Computed values

Compound	Symmetry	System	Method	Remark	Result	experimental value
A15 PtV₃	No. 223	-	LDA (VWN)	-	density of electronic states g(E) within roughly 0.2 eV on either side of the Fermi level 1.473 states/eV per atom	-
AuAg2Sn	P-6m2	-	GGA-PBE	-	density of electronic states g(E) within roughly 0.2 eV on either side of the Fermi level 0.293 states/eV per atom; average band velocity magnitude at EF 11.47 10⁵ m/s	-
TeZr	No. 187	+1.2% uniaxial strain parallel to [0001]	GGA-PBE	doubtful	density of electronic states g(E) within roughly 0.2 eV on either side of the Fermi level 0.152 states/eV per atom	-
Lu3PbC	Pm-3m	-	rev-vdW-DF2	-	density of electronic states g(E) within roughly 0.2 eV on either side of the Fermi level 0.431 states/eV per atom	-
B1 CdTe	-	-	GGA-PBEsol	-	density of electronic states g(E) within roughly 0.2 eV on either side of the Fermi level 0.438 states/eV per atom; average band velocity magnitude at EF 5.802 10⁵ m/s; isotropic shear modulus μ (Hill approximation) 21.76 GPa; isotropic Young's modulus in the Voigt–Reuss–Hill (VRH) scheme 57.85 GPa; Voigt-Reuss-Hill Poisson ratio ν_VRH 0.329; longitudinal wave speed cL in a polycrystal 3.410 km/s	CdTe (F-43m): shear modulus = 14.2 GPa; CdTe (cubic, F-43m): Young's modulus = 36.52 GPa; CdTe (zincblende, F-43m): Poisson's ratio = 0.41, longitudinal speed of sound = 3.35 km/s
CaNi2Ge2	I4/mmm	-	GGA-PBEsol	-	density of electronic states g(E) within roughly 0.2 eV on either side of the Fermi level 0.618 states/eV per atom; isotropic shear modulus μ (Hill approximation) 42.70 GPa; isotropic Young's modulus in the Voigt–Reuss–Hill (VRH) scheme 112.0 GPa; elastic constant C11 169.4 GPa; elastic constant C12 42.05 GPa; elastic constant C13 78.85 GPa	-
fcc Ag	-	-	GGA-PBE	-	density of electronic states g(E) within roughly 0.2 eV on either side of the Fermi level 0.275 states/eV per atom; average band velocity magnitude at EF 13.93 10⁵ m/s; isotropic shear modulus μ (Hill approximation) 27.76 GPa; isotropic Young's modulus in the Voigt–Reuss–Hill (VRH) scheme 75.66 GPa; elastic constant C11 111.6 GPa; elastic constant C12 81.76 GPa	shear modulus = 29 GPa (polycrystal, cast block, average over directions, torsion), Young's modulus = 75.8 GPa (298 K), C11 = 123 GPa, C12 = 93.7 GPa (single crystal, 298 K)
Ta2WCu	P4/mmm	-	GGA-PBE	-	density of electronic states g(E) within roughly 0.2 eV on either side of the Fermi level 0.887 states/eV per atom; average band velocity magnitude at EF 3.063 10⁵ m/s	-
Heusler GaNi₂Zr	No. 225	-	DFT-LDA	-	density of electronic states g(E) within roughly 0.2 eV on either side of the Fermi level 0.773 states/eV per atom; average band velocity magnitude at EF 3.259 10⁵ m/s	-
CdPb2S2Se	I4/mmm	-	DFT-LDA	-	density of electronic states g(E) within roughly 0.2 eV on either side of the Fermi level 0.028 states/eV per atom	-
Nb₂W	No. 164	-	BLYP	-	density of electronic states g(E) within roughly 0.2 eV on either side of the Fermi level 0.981 states/eV per atom; average band velocity magnitude at EF 4.689 10⁵ m/s	-
MoSiTi	No. 109	-	r²SCAN	doubtful	density of electronic states g(E) within roughly 0.2 eV on either side of the Fermi level 0.578 states/eV per atom	-
AlNaSi	No. 129	+2% biaxial strain parallel to (001)	PBE+D3(BJ)	-	density of electronic states g(E) within roughly 0.2 eV on either side of the Fermi level 0.137 states/eV per atom; strain energy 5.368 meV atom⁻¹; mean in-plane normal stress in the tension-positive convention 2.112 GPa	-
diamond cubic Sn	-	+1.5% biaxial strain parallel to (110)	GGA-PBE	-	density of electronic states g(E) within roughly 0.2 eV on either side of the Fermi level 0.079 states/eV per atom	-
AuGeY	No. 186	lattice parameters set to LuAuGe values	GGA-PBEsol	doubtful	density of electronic states g(E) within roughly 0.2 eV on either side of the Fermi level 0.150 states/eV per atom	-
Cu₂Se₂Tl	No. 139	-	GGA-PBEsol	-	density of electronic states g(E) within roughly 0.2 eV on either side of the Fermi level 0.450 states/eV per atom; isotropic shear modulus μ (Hill approximation) 19.86 GPa; isotropic Young's modulus in the Voigt–Reuss–Hill (VRH) scheme 52.13 GPa; elastic constant C11 82.57 GPa; elastic constant C12 32.42 GPa; elastic constant C13 32.04 GPa	-
B₃Sn	No. 166	-	GGA-PBEsol	-	density of electronic states g(E) within roughly 0.2 eV on either side of the Fermi level 0.240 states/eV per atom	-
GeMoSi	No. 129	-	GGA-PBE	-	density of electronic states g(E) within roughly 0.2 eV on either side of the Fermi level 0.127 states/eV per atom	-
CNi₃Zn	No. 221	-	AM05	-	density of electronic states g(E) within roughly 0.2 eV on either side of the Fermi level 0.816 states/eV per atom	-
Lu	No. 194	-1% uniaxial strain parallel to [0001]	GGA-PBEsol	-	density of electronic states g(E) within roughly 0.2 eV on either side of the Fermi level 1.540 states/eV per atom; average band velocity magnitude at EF 3.449 10⁵ m/s; orientationally averaged unscreened plasma frequency 4.480 eV; free-carrier plasma energy in the ab plane 3.780 eV; c-axis Drude plasma frequency 5.626 eV; mean ρ0 × λ over crystal directions 9.321 10⁻¹⁶ Ω m²	-
CuPZn	No. 216	-	DFT-LDA	-	density of electronic states g(E) within roughly 0.2 eV on either side of the Fermi level 0.072 states/eV per atom	-
HfN₂Nb	No. 187	-	r²SCAN	-	density of electronic states g(E) within roughly 0.2 eV on either side of the Fermi level 0.332 states/eV per atom; average band velocity magnitude at EF 4.657 10⁵ m/s; isotropic shear modulus μ (Hill approximation) 174.1 GPa; isotropic Young's modulus in the Voigt–Reuss–Hill (VRH) scheme 437.6 GPa; elastic constant C11 560.8 GPa; elastic constant C12 186.2 GPa	-
AsBMo₂	No. 187	-	PBEsol+SOC	-	density of electronic states g(E) within roughly 0.2 eV on either side of the Fermi level 0.382 states/eV per atom; average band velocity magnitude at EF 4.300 10⁵ m/s	-
AuLi₃	No. 225	+1.5% uniaxial strain parallel to [001]	GGA-PBE	-	density of electronic states g(E) within roughly 0.2 eV on either side of the Fermi level 0.329 states/eV per atom; average band velocity magnitude at EF 7.368 10⁵ m/s; strain energy 0.040 meV atom⁻¹; tension-positive uniaxial stress 0.147 GPa	-
C₂NbTi	No. 166	lattice parameters set to TiCrC₂ values	r²SCAN	-	density of electronic states g(E) within roughly 0.2 eV on either side of the Fermi level 0.262 states/eV per atom; average band velocity magnitude at EF 7.235 10⁵ m/s	-
Ti2NbCN2	I4/mmm	-	DFT-LDA	-	density of electronic states g(E) within roughly 0.2 eV on either side of the Fermi level 0.339 states/eV per atom	-
Zr	No. 225	-	PW91	-	density of electronic states g(E) within roughly 0.2 eV on either side of the Fermi level 1.428 states/eV per atom; average band velocity magnitude at EF 5.085 10⁵ m/s; orientationally averaged unscreened plasma frequency 6.890 eV; mean ρ0 × λ over crystal directions 5.680 10⁻¹⁶ Ω m²	-
AuCu3-type YIn3	Pm-3m	at 8 GPa	PW91	-	density of electronic states g(E) within roughly 0.2 eV on either side of the Fermi level 0.435 states/eV per atom	-
NiAs-type IrSn	No. 194	-	r²SCAN	-	density of electronic states g(E) within roughly 0.2 eV on either side of the Fermi level 0.367 states/eV per atom; average band velocity magnitude at EF 8.494 10⁵ m/s; orientationally averaged unscreened plasma frequency 6.442 eV; free-carrier plasma energy in the ab plane 6.965 eV; c-axis Drude plasma frequency 5.242 eV; mean ρ0 × λ over crystal directions 11.20 10⁻¹⁶ Ω m²	-
H-phase AlNTi₂	-	+1% biaxial strain parallel to (0001)	r²SCAN	-	density of electronic states g(E) within roughly 0.2 eV on either side of the Fermi level 0.451 states/eV per atom; strain energy 2.729 meV atom⁻¹; mean in-plane normal stress in the tension-positive convention 3.432 GPa	-
rock salt LaTe	-	-	WC	-	density of electronic states g(E) within roughly 0.2 eV on either side of the Fermi level 0.685 states/eV per atom; average band velocity magnitude at EF 6.470 10⁵ m/s; orientationally averaged unscreened plasma frequency 4.966 eV; mean ρ0 × λ over crystal directions 13.72 10⁻¹⁶ Ω m²	-
rutile-type O₂Rh	-	at 3 GPa	r²SCAN	-	density of electronic states g(E) within roughly 0.2 eV on either side of the Fermi level 0.601 states/eV per atom; orientationally averaged unscreened plasma frequency 3.740 eV; free-carrier plasma energy in the ab plane 3.929 eV; c-axis Drude plasma frequency 3.330 eV; mean ρ0 × λ over crystal directions 11.04 10⁻¹⁶ Ω m²; ρλ figure of merit for basal-plane transport 10.52 10⁻¹⁶ Ω m²	-